DFT results

r2SCAN+rVV10 gives monoclinic InYTe2 (C2/m, no. 12) a distance to the next valence band of 0.57 eV.

r2SCAN+rVV10 predicts that Cs3RhCl6 (C2/m) has a distance to the next valence band of 0.00 eV.

r2SCAN+rVV10 predicts that monoclinic HgSr2O2At2 (C2/m, no. 12) has a distance to the next valence band of 0.13 eV.

r2SCAN gives rhombohedral InPb2LiO6 (R3, no. 146) a distance to the next valence band of 0.00 eV.

r2SCAN predicts that rhombohedral ordered GeTe0.5Se0.5 (R-3m, no. 166) has a distance to the next valence band of 1.53 eV.

r2SCAN+rVV10 predicts that tetragonal Ba8Sb4OF2 (I4/mmm, no. 139) has a distance to the next valence band of 0.00 eV.

r2SCAN gives rhombohedral AgInS2O8 (R-3, no. 148) a distance to the next valence band of 0.00 eV.

r2SCAN+rVV10 predicts that Th(SO4)2·9H2O (P21/m) has a distance to the next valence band of 0.00 eV.